First-principles data

According to rev-vdW-DF2, the reaction Ru(dmbd)* + O* → Ru(CH3C(CH2)C(CH2)CH2)* + OH* on Ru(10-15) (dmbd: 2,3-dimethylbutadiene) has a C-H distance in the transition state (breaking bond) of 1.50 Å, a H-O distance in the transition state (forming bond) of 1.29 Å, a magnitude of the transition state's imaginary frequency (rigid slab) of 1425 cm-1, a net Bader charge on the adsorbate in the transition state of -0.95 e and a zero-point correction to the forward barrier of -0.16 eV.
At the rev-vdW-DF2 level, the reaction Ir(acac)(CO)2* → Ir(CH3C(O)CC(CH3)O)(CO)2* + H* on Ir(111) precovered with 7.4 Si per nm² (1.61 nm² cell, acac: acetylacetonate) shows a C-H distance in the transition state (breaking bond) of 1.65 Å, a magnitude of the transition state's imaginary frequency (rigid slab) of 1261 cm-1, a net Bader charge on the adsorbate in the transition state of -1.02 e and a zero-point correction to the forward barrier of -0.18 eV.
At the rev-vdW-DF2 level, the CH₂CHCHC_ads → CHCHCHC_ads + H_ads step on the Ru/Si-terminated surface of CsCl-type RuSi(110) shows a C-H distance in the transition state (breaking bond) of 1.64 Å, a magnitude of the transition state's imaginary frequency (rigid slab) of 776 cm-1, a net Bader charge on the adsorbate in the transition state of -1.52 e and a zero-point correction to the forward barrier of -0.16 eV.
At the rev-vdW-DF2 level, the reaction CH2CCCCH* → CHCCCCH* + H* on Mo(110) shows a C-H distance in the transition state (breaking bond) of 1.46 Å, a magnitude of the transition state's imaginary frequency (rigid slab) of 892 cm-1, a net Bader charge on the adsorbate in the transition state of -2.50 e and a zero-point correction to the forward barrier of -0.16 eV.
According to rev-vdW-DF2, dissociation of adsorbed cyclo[C(CH₂CH₃)CH₂CH₂CH₂CH₂] into cyclo[C(CH₂CH₃)CH₂CH₂CH₂CH]* and H* on Ni(111) has a C-H distance in the transition state (breaking bond) of 1.47 Å, a magnitude of the transition state's imaginary frequency (rigid slab) of 877 cm-1, a net Bader charge on the adsorbate in the transition state of -0.19 e and a zero-point correction to the forward barrier of -0.15 eV.
According to rev-vdW-DF2, CCHCHO* + O* → CCHCO* + OH* on Cu(111) has a C-H distance in the transition state (breaking bond) of 1.51 Å, a H-O distance in the transition state (forming bond) of 1.12 Å, a magnitude of the transition state's imaginary frequency (rigid slab) of 607 cm-1, a net Bader charge on the adsorbate in the transition state of -1.20 e and a zero-point correction to the forward barrier of -0.21 eV.
According to rev-vdW-DF2, the reaction Ni(iPr-amd)* → Ni(CH3CH(CH3)NC(CH2)NCH(CH3)CH3)* + H* on Si-terminated NiSi2(111) (iPr-amd: N,N'-diisopropylacetamidinate) (remark: the barrier may be too low, as DFT didn't follow the whole path) has a C-H distance in the transition state (breaking bond) of 1.85 Å, a magnitude of the transition state's imaginary frequency (rigid slab) of 379 cm-1, a net Bader charge on the adsorbate in the transition state of -1.37 e and a zero-point correction to the forward barrier of -0.22 eV.
At the rev-vdW-DF2 level, the reaction CpH* → (Cp)* + H* on Al/Ni-terminated NiAl(110) precovered with 6.4 Al(CH3) per nm² (0.94 nm² of surface per periodic cell) (remark: the layer rearranges into a higher form than its reference, and a lower one may exist) shows a C-H distance in the transition state (breaking bond) of 1.54 Å, a magnitude of the transition state's imaginary frequency (rigid slab) of 647 cm-1, a net Bader charge on the adsorbate in the transition state of -0.58 e and a zero-point correction to the forward barrier of -0.18 eV.
At the rev-vdW-DF2 level, CH₃CH₂CH₂CH₂(a) → CH₃CH₂CH₂CH(a) + H(a) on the Co(0001) facet shows a C-H distance in the transition state (breaking bond) of 1.61 Å, a magnitude of the transition state's imaginary frequency (rigid slab) of 813 cm-1, a net Bader charge on the adsorbate in the transition state of -0.43 e and a zero-point correction to the forward barrier of -0.11 eV.
According to rev-vdW-DF2, dissociation of adsorbed cyclo[CCCH₂CH₂CHCHCH₂CH] into cyclo[CCCH₂CH₂CCHCH₂CH]* and H* on Rh(211) has a C-H distance in the transition state (breaking bond) of 1.72 Å, a magnitude of the transition state's imaginary frequency (rigid slab) of 760 cm-1, a net Bader charge on the adsorbate in the transition state of -0.50 e and a zero-point correction to the forward barrier of -0.20 eV.
According to rev-vdW-DF2, the surface reaction CH₃CH* → CH₃C* + H* on the Si-terminated MnP-type RhSi(011) surface (axes b < a < c) has a C-H distance in the transition state (breaking bond) of 1.69 Å, a magnitude of the transition state's imaginary frequency (rigid slab) of 750 cm-1, a net Bader charge on the adsorbate in the transition state of -0.84 e and a zero-point correction to the forward barrier of -0.15 eV.
According to rev-vdW-DF2, the reaction CH3CH2CH2CH2* → CH3CH2CH2CH* + H* on Al-terminated RuAl(100) has a C-H distance in the transition state (breaking bond) of 1.53 Å, a magnitude of the transition state's imaginary frequency (rigid slab) of 1271 cm-1, a net Bader charge on the adsorbate in the transition state of -1.25 e and a zero-point correction to the forward barrier of -0.18 eV.